Simulation summary

Al2Lu6O (space group Fm-3m) by HSE03 => N(E) within ~0.2 eV of E_F 0.721 states/eV per atom, modulus of rigidity (Hill average) 46.18 GPa, isotropic Young's modulus in the Voigt–Reuss–Hill (VRH) scheme 113.2 GPa, C11 114.7 GPa, C12 45.79 GPa, C44 56.19 GPa
VSe2 (vanadium diselenide) (space group R3m), under 4 GPa by DFT (LDA) => wavenumber of the lowest-lying optical phonon at the Brillouin zone centre (negative if imaginary) 141.1 cm^-1
GaCuPdBa (space group R3m), (0001) biaxial strain, ε = -1.5% by DFT-PBEsol (remark: doubtful) => E_strain 5.666 meV per atom
CuKTe (space group Cmcm) by SevenNet-l3i5 (machine-learned potential) (remark: doubtful: it relaxed to a cell whose proportions differ from the given one's by over 8%) => compression modulus 13 GPa
LuSeF (space group Cmcm) by r²SCAN+D3(BJ)-ATM => calculated energy band gap 2.85 eV
Ir2Ti2Ca (space group I4/mmm) by optB88-vdW => calculated energy band gap 0.00 eV
MgZr2Ti (space group P4/mmm) by DFT-HSE06 (remark: doubtful) => average Fermi velocity 2.750 10⁵ m/s
AlSr2AsO6 (space group Fm-3m) by DFT-HSE06 => conduction-band effective mass 0.31 m_e